Calculated properties

Calculations on gaseous GeH3(OtBu) (name: (tert-butoxy)germane) with ωB97M-V//ωB97X-D3(BJ) yield a change in the cation's energy on relaxing from the neutral's geometry of -0.53 eV.
With PBEsol on HSE06 geometries, we obtain for a N-on-O substitution in cubic yttrium(III) oxide (charge 0, spin 1/2, about C1 symmetry, nucleus: Y with 5 O at 2.26 to 2.32 Å and 1 N at 2.29 Å, 2.29 Å from the atom with the most spin) a net spin on the atom (in its Voronoi cell) of -0.007 electrons.
With B2GP-PLYP-D3(BJ)//ωB97X-D3(BJ), we obtain for gaseous ScCp2⁻ (triplet, anion of: bis(cyclopentadienyl)scandium) (remark: the singlet is spin-contaminated, so the true gap is probably about twice this; a ground state's spin is unsure; more diffuse functions might bind the anion more; the ion is at best metastable) an electronic energy of the singlet relative to the triplet of 0.05 eV.
Calculations on a Bi-on-Si substitution in beta-trisilicon tetranitride (M$_{tot}$ = 1 μ_B at q = 0, M$_{tot}$ = 0 μ_B at q = -1, metastable state at q = -1) with HISS (remark: one charge is never the lowest (negative U); this method missed its lab check) yield a transition level above valence band (0/-1) of 3.33 eV and a transition level below conduction band (0/-1) of 3.30 eV.
Calculations on wurtzite AlN alloyed with Zn and Zr at 16.7% and 16.7% of the cation sites, respectively ((0001) growth plane, 0% biaxial strain, disorder represented by a single quasi-random Al$_{32}$Zn$_{8}$Zr$_{8}$N$_{48}$ supercell) with r2SCAN+rVV10 yield an effective coordination number of Al of 3.9, a mean bond length of Al of 1.899 Å, an effective coordination number of Zn of 3.9, a mean bond length of Zn of 2.037 Å, an effective coordination number of Zr of 4.0 and a mean bond length of Zr of 2.064 Å.
Calculations on Pca21-phase ZrO$_{2}$ doped with 12.5% Gd and 6.25% Ti (cation-site basis) and containing 3.12% compensating O vacancies (O-site basis) (no applied stress, one quasirandom Zr$_{26}$Gd$_{4}$Ti$_{2}$O$_{62}$ supercell, single-domain homogeneous reversal, Pbcm-mediated, O crossing from one side of the cation planes to the other) with r2SCAN+rVV10 (remark: not checked against measurements; the polar phase is strongly distorted) yield a switching barrier of 132.7 meV per formula unit, an energy of the reversed state relative to the start, with the dopants left in place of 45.0 meV per formula unit and a spontaneous polarization (half the charge switched along c) of 69.8 μC/cm².
Calculations on the reaction H* + H* → H2(g) (recombinative desorption) at neighbouring atoms of two dimers in one row (Si-H and Si-H) on otherwise clean Si$_{0.75}$Ge$_{0.25}$(001)-2×1 (surface cell area 2.41 nm²) with HSE06-D3(BJ)//r2SCAN+rVV10 (remark: not checked against measurements; one random arrangement of the alloy) yield a reaction energy (to the separated products) of 1.71 eV, a reaction energy (to the adsorbed products, before desorption) of 1.61 eV and a desorption energy of the gaseous product of 0.10 eV.
With HSE06 on r2SCAN geometries, we obtain for an In atom (bonded to 5 O; 2.85 Å from the defect) at interstitial H (charge +1; as a hydroxyl; nearest metals Zn at 2.4 Å, Zn at 2.5 Å, Zn at 2.6 Å, In at 2.7 Å and Zn at 2.8 Å) in amorphous indium zinc oxide with an atomic In:Zn ratio of 1:3 (remark: such values missed their lab check, which had only other elements; a learned potential made the glass; includes a lasting rearrangement of the glass) a quadrupole coupling C_Q of ¹¹⁵In of -256 MHz.
With HSE06 on r2SCAN geometries, we obtain for an In atom (bonded to 6 O; 3.74 Å from the defect) at an O vacancy (charge 0; the missing O was bonded to 2 In and 2 Zn; nearest metals In at 2.0 Å, In at 2.2 Å, Zn at 2.6 Å, Zn at 3.1 Å and In at 3.7 Å) in non-crystalline In–Ga–Zn oxide with [In]:[Ga]:[Zn] = 2:1:2 (remark: such values missed their lab check, which had only other elements; a learned potential made the glass; it may ionize in a larger cell; the sign means little, as η is near 1) a quadrupole coupling C_Q of ¹¹⁵In of -355 MHz.
With transition-state theory on r2SCAN+rVV10, we obtain for the reaction Hf(MeCp)2Me(OMe) → C14H19HfO* + H* (by C-H scission; Hf(MeCp)2Me(OMe) = methoxo(methyl)bis(methylcyclopentadienyl)hafnium) at a full inhibitor layer of pyridine (bound by pyridine → pyridine*; 2.5 per nm²) on clean Ru(0001) (A = 1.57 nm², P = 10 Pa) (remark: not checked against measurements; the inhibitors move aside, over an unknown barrier; with estimated vibrations) a Arrhenius activation energy of the reaction from the adsorbed state (250 °C) of 1.04 eV, a log10 of the prefactor of the reaction from the adsorbed state in s⁻¹ (250 °C) of 10.5, a log10 of the rate constant of the reaction from the adsorbed state in s⁻¹ (250 °C) of 0.4, a log10 of the reverse rate constant in s⁻¹ (250 °C) of 0.0 and a log10 of the reaction probability per collision (250 °C) of -10.6.
Calculations on TiO$_{2}$ in the rutile structure with Al on 4 of the Ti sites and vacancies on 2 of the O sites in 16 formula units (lowest arrangement found, stress-free, space group C2/m, the ideal rutile cell's axes a ≤ b, single domain at 0 K and fixed strain) with LDA (remark: the same calculation in r2SCAN+rVV10 missed its lab check; undoped rutile TiO2 comes out much too soft) yield a permittivity between fields of ±1 MV/cm (along c) of 46.7, a polarization induced by 1 MV/cm (along c) of 4.05 μC/cm² and an energy density stored at 1 MV/cm (along c) of 2.01 J/cm³.
Calculations on Ir(CH2CHCH2)2(CH2CHCH) adsorbed on Si-terminated IrSi(011) (axes b < a < c) with rev-vdW-DF2 (remark: this method missed its lab check) yield a formation energy (against Ir(s), CH4(g) and H2(g)) of 7.84 eV.